{"formula": "tantalum phosphide", "sg": "I4₁md", "case": "freestanding 2.85-nm-thick (001)-oriented thin film, asymmetric slab of 20 atomic layers, Ta-terminated top surface, 300 K, transport along the higher-conductivity in-plane <100> direction", "xc": "RPBE on rescaled r²SCAN geometries", "remark": "not checked against measurements; functionals differ widely on its moments", "conductance per unit width in the ballistic limit (Fermi energy shifted by -0.2 eV) [G₀/nm]": 14.4, "conductance per unit width in the ballistic limit (Fermi energy shifted by -0.1 eV) [G₀/nm]": 12.0, "conductance per unit width in the ballistic limit (Fermi energy shifted by +0.1 eV) [G₀/nm]": 7.80, "conductance per unit width in the ballistic limit (Fermi energy shifted by +0.2 eV) [G₀/nm]": 6.92}
{"formula": "hydroxylated (001) face of anatase-phase TiO₂ bearing 4.7 terminal OH groups per square nanometer", "case": "surface Ti atom (bonded to 5 O, and to N of the adsorbate; 1.6 Å below the adsorbate-free surface's top heavy atom) beside intact adsorbed benzotriazole, adsorbed at an areal density of 0.78/nm²", "xc": "r²SCAN on r²SCAN+rVV10 geometries", "remark": "the real surface's full reconstruction is left out", "Ti Bader charge (ground state) [e]": 2.32, "Bader charge of Ti with the core hole (hole charge included) [e]": 2.11}
{"formula": "O vacancy in amorphous In–Ga–Zn–O with a cation ratio In:Ga:Zn of 1:2:1", "case": "mean of the values at the individual sites", "xc": "HISS + transition-state theory with r²SCAN prefactors", "remark": "a learned potential made the glass; not checked against measurements", "log10(rate/s⁻¹) at T = 100 °C, vacancy migration by the lowest-barrier single hop, charge +2": 3.8}
{"formula": "aqueous cleavage of the Si-N bond of SiCl(OH)2-NHSiH3 (a cluster model of nitride with leftover Cl) by HF with HCl", "case": "with 3 extra water molecules treated explicitly, 1 mol L⁻¹ preassembled etchant, via an associative pathway", "xc": "ωB97M-V/C-PCM//B3LYP-D4", "remark": "this method missed its lab check; the change with temperature is unreliable; ωB97M-V's Si-N barriers are far below those from measured etch rates", "lg(k/s⁻¹) per bond from Eyring theory at 80 °C and c(preassociated etchant) = 1 mol/L": 5.4}
{"formula": "gaseous GaH2(SMe)", "case": "name: dihydrido(methanethiolato)gallium", "xc": "G0W0@ωB97X-D3(BJ)//ωB97X-D3(BJ)", "remark": "not checked against measurements", "vertical ionization energy from occupied level 8 (counted from the HOMO, degenerate levels as one) [eV]": 20.3, "vertical ionization energy from occupied level 9 (counted from the HOMO, degenerate levels as one) [eV]": 24.2, "vertical ionization energy from occupied level 10 (counted from the HOMO, degenerate levels as one) [eV]": 26.4}
{"formula": "elementary step CH₂CHCH₂* + O* → CH₂CHCH* + OH* on Ir(100)", "xc": "r²SCAN+rVV10//rev-vdW-DF2", "remark": "not checked against measurements", "energy change of the surface reaction, each species adsorbed on its own [eV]": -0.58}
{"formula": "the reaction Rh(Me-amd)(CO)2* → Rh(CH3NC(CH3)NCH2)(CO)2* + H* on Rh(111) precovered with 1.9 Me-amd per nm²", "case": "1.57 nm² cell, Me-amd: N,N'-dimethylacetamidinate", "xc": "optB88-vdW//rev-vdW-DF2", "remark": "the same calculation in rev-vdW-DF2 missed its lab check on clean surfaces' barriers; it binds differently on the clean surface", "TS energy shift, covered minus clean surface, gas-referenced [eV]": 0.20}
{"formula": "(101)-oriented alpha-cristobalite SiO₂ with 4.9 Q3 Si-OH surface sites per nm²", "case": "band of the antisymmetric Si-O stretch of O bonded to two Si (one mode per cell) at the reacting site before the step O-SiMe3* + [AlMe2(OiPr)]2 → O-Al2Me3(OiPr)2* + SiMe4 (earlier: SiMe3(NMe2) binds at O-H and loses NMe2 as HNMe2), A_cell = 1.6 nm²", "xc": "rev-vdW-DF2", "average length of the stretching bonds [angstrom]": 1.640}
{"formula": "Ti(CH₃)Cl adsorbed on the Si/Ti-terminated Ti₅Si₃(0001) surface", "xc": "optB88-vdW//rev-vdW-DF2", "remark": "the same calculation in rev-vdW-DF2 missed its lab check; the program warned about an electronic state", "ΔE_form (ref. Ti(s), CH₄(g), HCl(g), H₂(g)) [eV]": -2.62}
{"formula": "oxygen-vacancy–sulfur complex near the interface of an amorphous ZrO₂ film on amorphous Al₂O₃", "case": "within non-crystalline Al₂O₃, 0.1 Å from interface no. 1", "xc": "r2SCAN", "remark": "one site in one model; shallow levels aren't counted; the passivant doesn't stay bonded at the defect; includes a wider rearrangement of the stack; a more oxidized form may be more stable", "most stable defect charge state with the Fermi energy at the amorphous ZrO₂ valence-band edge [e]": 6, "stable defect charge for the Fermi level at the bottom of the conduction band of amorphous ZrO₂ [e]": 0.00}
{"formula": "diamond C(111):H surface (one H per top-layer C)", "case": "band of the antisymmetric C-H stretch of CH3 bonded to N (the lower in wavenumber of 2 such; 6 modes per cell) at the reacting site after the step C-H* + Hf(NMe2)4 → C-Hf(NMe2)3* + HNMe2, A_cell = 0.9 nm²", "xc": "r²SCAN+rVV10", "remark": "the product may have lower forms", "ω_harm (lowest mode of the band) [cm-1]": 2961, "position of the band's highest-lying mode in the harmonic approximation [cm-1]": 2972}
{"formula": "a single Co adatom on two layers of pseudomorphic Ag on Ru(0001)", "xc": "r²SCAN+rVV10", "remark": "not checked against measurements; a lower site may have been missed; the adatom is metastable, as it's lower once it enters or rearranges the surface; it may sink or react before it hops; the adatom is partly embedded, or the surface buckles under it; the added element's arrangement is assumed", "minimum activation energy for surface diffusion by hopping [eV]": 0.145}
{"formula": "HfO₂/SiO₂ (IL)/Si(001)", "case": "Si atom (bonded to 1 P at 2.31 Å and 3 Si at 2.35 to 2.37 Å; bonded to the added P; 1.8 Å into the Si from the Si/SiO2 interface at the channel's lower face) at a Si dangling bond (backed by two Si and one O) with P in place of the Si (charge 0; 0.4 Å into the Si from the Si/SiO2 interface at the channel's lower face) in a stack", "xc": "HSE06 ΔSCF", "remark": "atoms' shifts narrowly missed their lab check; one small model of the interface; the frozen core made Si's shifts 12% too large in test molecules", "BE(Si 2p) − mean BE(Si 2p inside defect-free Si) [eV]": 0.07}
{"formula": "Cl/Au(100) with 11.9 Cl atoms nm⁻² adsorbed on the originally clean surface", "case": "A = 1.34 nm² per surface cell", "xc": "r²SCAN+rVV10", "remark": "a rebuilt layer, which a real surface needn't reach", "total number of ruptured back bonds in the cell": 28}
{"formula": "In–O cleavage reaction In(OH)₂(H₂O)–OSi(OH)₃ + H₂O₂ in water (indium silicate cluster model, O–O bond unbroken)", "case": "pathway with the entering group first bound to the metal, at 1 M etchant with 3 more explicit waters", "xc": "PBE0-D3(BJ)/SMD//B3LYP-D4", "remark": "this method missed its lab check; includes the metal's uptake of water; the metal may hold too few waters; forms with a further bridge, which can be much lower, were left out", "relative Gibbs energy of the pre-reactive complex (25 °C, separated reactants as zero) [kJ mol⁻¹]": -29.4, "free energy of the In–O bond-forming transition state TS1 relative to the isolated reactants at 25 °C [kJ mol⁻¹]": -7.1, "G(first intermediate) − G(separated reactants) at 25 °C (intermediate with the bond intact and a new non-water group on the metal) [kJ mol⁻¹]": -10.0, "Gibbs energy ΔG at 25 °C of transition state 2 (2 hydrogen transfers) referenced to infinitely separated reactants [kJ mol⁻¹]": -9.8, "Gibbs free energy of the second intermediate (bond intact, new non-water ligand on the metal) relative to the separated reactants at 25 °C [kJ mol⁻¹]": -19.9, "free energy at 25 °C of the third activated complex (2 hydrogen transfers) with the separated reactants taken as zero [kJ mol⁻¹]": -0.5}
{"formula": "outward O diffusion at the mixed Mo/Si-terminated (110) surface of tetragonal MoSi₂", "case": "5.6 oxygen adatoms per square nanometer (3 per cell), all left on the surface but the most weakly bound, which reaches its best buried site no deeper than 2.15 Å from its best site 2.15 to 4.3 Å down", "xc": "RPBE + harmonic transition-state theory on rescaled rev-vdW-DF2 geometries and vibrations", "remark": "not checked against measurements", "log₁₀ rate constant (s⁻¹) at 200 °C": 5.0, "log₁₀ rate constant (s⁻¹) at 300 °C": 6.4, "log₁₀ rate constant (s⁻¹) at 400 °C": 7.4}
{"formula": "interstitial H near the a-La₂O₃/a-SiO₂ interface", "case": "3.1 Å deep in amorphous La₂O₃ measured from interface 1, +1 state with 1 La and 1 O neighbours, -1 state with 3 La neighbours, EF = E_VBM of a-La₂O₃, relative to free H₂ molecules", "xc": "HSE06", "remark": "one site in one model; not checked against measurements", "formation energy for a defect charge of +1 [eV]": -3.04, "formation energy for a defect charge of -1 [eV]": 3.62}
{"formula": "reaction Pt(CH3)3(Cp)* → Pt(CH3)2(Cp)* + CH3* on Si-terminated PtSi(011) (axes b < a < c) precovered with 5.7 Cl per nm²", "case": "lateral cell area: 1.58 nm²", "xc": "rev-vdW-DF2", "remark": "this method missed its lab check on clean surfaces' barriers; the surface itself rearranges; it binds differently on the clean surface", "TS energy shift, covered minus clean surface, gas-referenced [eV]": 1.05}
{"formula": "SiClI₂ adsorbed on the NiSi (010) facet terminated by nickel and silicon (b axis shortest, c axis longest)", "xc": "rev-vdW-DF2", "shortest Si_ads–Si_surf distance [angstrom]": 2.34, "minimum adsorbate–surface I–Ni distance [angstrom]": 2.70, "d_Cl–Si of the adsorbed species [angstrom]": 2.07, "maximum Si-I bond length within the adsorbate [angstrom]": 2.56}
{"formula": "m-hafnia", "case": "defect pair of lutetium at the hafnium position and an interstitial lithium atom, charge +1, spin 1/2, about C1 symmetry, nucleus: Li with 5 O at 1.80 to 2.31 Å, 2 Hf at 2.48 to 2.75 Å and 1 Lu at 2.60 Å, part of the defect, 3.43 Å from the atom with the most spin", "xc": "HSE06", "a_iso(⁷Li) [MHz]": -0.42, "axial component b of the ⁷Li hyperfine tensor (A∥ = A_iso + 2b) [MHz]": 0.60, "CQ(⁷Li) [MHz]": 0.29, "asymmetry of the EFG tensor": 0.19, "net spin within the atom's Voronoi cell [electrons]": 0.000}
{"formula": "Si(100)-(2×1), with one H on each dimer atom", "case": "band of the antisymmetric N-C stretch of CH3 bonded to N (2 modes per cell) at the reacting site after the step Si-H* + HfCp(NMe2)3 → Si-Hf(C5H5)(NMe2)2* + HNMe2, 1.2 nm² cell", "xc": "rev-vdW-DF2", "remark": "the product may have lower forms", "average length of the stretching bonds [angstrom]": 1.453}
{"formula": "AlCu", "sg": "C2/m", "case": "defect pair of an interstitial nitrogen atom and a vacant copper site, Cu vacancy on Wyckoff 4i, NN Al at 2.49 Å, β = 125°", "xc": "PBEsol + defect scattering theory", "remark": "not checked against measurements", "average residual resistivity per at.% over crystal directions, dilute limit [μΩ cm per at.%]": 22.1}
{"formula": "bilayer of α-In2Se3-type Al2Se3 (fourfold side down) sliding from AbBcA BaAcB to AbBcA CbBaC stacking", "case": "site letters run upward through the stack, cations lowercase and anions uppercase", "xc": "rev-vdW-DF2", "remark": "not checked against measurements; rough, as the gap is nearly or fully closed", "change in the electrostatic potential rise from the vacuum below to the vacuum above [mV]": 10.4, "2D ferroelectric polarization (half the magnitude of the out-of-plane dipole change per area on switching) [pC/m]": 0.046}
{"formula": "monoclinic zirconium dioxide", "sg": "P2₁/c", "case": "defect pair of fluorine at the oxygen position and gallium at the zirconium position, charge +1, spin 1/2, on the O site with 3 Zr at a mean 2.09 Å, about C1 symmetry, nucleus: O with 3 Zr at 2.03 to 2.18 Å, 2.91 Å from the atom with the most spin", "xc": "r²SCAN on HSE06 geometries", "remark": "a lower, rearranged state exists", "quadrupolar coupling constant χ of oxygen-17 [MHz]": -1.09, "net spin within the atom's Voronoi cell [electrons]": 0.035}
{"formula": "Hf₂Si₂O₅N₂ with an amorphous structure", "case": "reaction Hf-N + H2 → Hf-H + H-N of one molecule with one Hf-N bond, one typical bond, r = 2.41 Å, θ(Hf–N–X) = 90°/97°/129°, nearest neighbors of attacked Hf: 5 O and 3 N, of leaving N: 2 Si and 2 Hf", "xc": "r²SCAN+rVV10", "remark": "a learned potential made the glass", "zero-point shift in the energy of the molecular precursor state at the bond (free gas and empty glass as reference) [eV]": 0.18}
{"formula": "dangling bond of Si3≡Si• type near the Si(001)/HfO₂ interface", "case": "0.6 Å into the Si from interface 1, the upper (001) face of Si against HfO2, total charge -1, reaction: Si-H + H in a bond of the channel → bare Si + H2", "xc": "r²SCAN + harmonic transition-state theory", "remark": "one path at one site in one model; the products have a lower arrangement; only H's modes are counted; no tunnelling; the same calculation in HSE06 missed its lab check", "factor by which the reverse reaction is faster with hydrogen than with deuterium at 125 °C": 3.6, "factor by which the reverse reaction is faster with hydrogen than with deuterium at 400 °C": 2.6}
{"formula": "step SiF₄* → SiF₃* + F* on F-precovered CsCl-type RuSi(110) (Ru/Si termination, 12.3 F nm⁻²)", "case": "lateral cell area: 0.97 nm²", "xc": "harmonic transition-state theory on rev-vdW-DF2", "remark": "this method missed its lab check on clean surfaces' barriers; the layer has a lower arrangement that the search missed; the surface itself rearranges; counts from the reactant's rearranged layer; may include a further rebuilding of the surface", "log10 of the reactive sticking coefficient at 300 °C, neglecting site blocking by the layer": -19.1}
{"formula": "non-crystalline In-Zn oxide of metal composition In:Zn = 1:5", "case": "O atom (bonded to 2 In and 3 Zn at 2.10 to 2.41 Å), pristine structure from quench run 6", "xc": "HSE06 on r²SCAN geometries", "remark": "such values missed their lab check; a learned potential made the glass", "oxygen-17 quadrupolar coupling C_Q [MHz]": 1.51}
{"formula": "non-crystalline Ga-Zn oxide of metal composition Ga:Zn = 1:2", "case": "O atom (bonded to 3 Ga; 3.10 Å from the defect) at interstitial H (charge +1; as a hydroxyl; nearest metals Zn at 2.3 Å, Zn at 2.5 Å, Ga at 2.6 Å, Zn at 2.8 Å and Ga at 2.9 Å)", "xc": "r2SCAN", "remark": "such values missed their lab check; a learned potential made the glass; includes a lasting rearrangement of the glass", "oxygen-17 quadrupolar coupling C_Q [MHz]": -3.75, "asymmetry ηQ of the quadrupole coupling tensor": 0.77}
{"formula": "Zn2SnO4", "sg": "P4122", "case": "Sc on Sn's site, in the growth that favours it most, with chemical potentials relative to the elements of -8.01 eV for Sc and -3.41 eV for Sn", "xc": "r²SCAN with HSE06 band edges + a polaron self-interaction correction", "remark": "not checked against measurements", "formation energy at the VBM for charge state 0 [eV]": 2.00}
{"formula": "otherwise H-passivated (110) surface of Ge", "case": "band of the umbrella of SiH3 bonded to Si (one mode per cell) at the reacting site after the step Si2H6(g) → Si2H5* + H* (at two bonded surface atoms (bare Ge and bare Ge)), A_cell = 1.4 nm²", "xc": "r²SCAN+rVV10", "remark": "not checked against measurements; the product may have lower forms", "infrared intensity per cell for polarization perpendicular to the surface [km/mol]": 29}
{"formula": "fluorinated wurtzite ZnO(101̄0) at an F density of 11.9 per square nanometre", "case": "etch step *ZnF + HF(g) → *ZnF-F + H (on 1 O), where F is shared with Zn and Zn (HF splitting its H-F bond), site Zn initially bonded to O (1.88 Å), O (1.93 Å), O (1.99 Å) and F (2.05 Å), 1.34 nm² cell", "xc": "HSE06-D3(BJ)//r²SCAN+rVV10", "remark": "not checked against measurements; the surface is metastable, as it has a lower form", "reactant adsorption energy (negative if bound) [eV]": -0.39, "relative energy of the product (separated reactants = 0) [eV]": -0.83}